Computed values

DFT-PBEsol gives the (100) monoclinic Mo₅W surface (P2/m, no. 10) (5.4-Å-thick slab) an electron work function of 4.06 eV.

DFT-PBEsol predicts that a neutral Se-on-Sb antisite defect in a sheet of BiSbSeTe₂ (20-atom simulation cell) has a vertical height h between the lowest and highest atoms of 7.234 Å, a mean radial shift ⟨Δr⟩ of the defect's first neighbours (negative if inward) of 0.113 Å and a largest displacement of a host atom of 0.396 Å.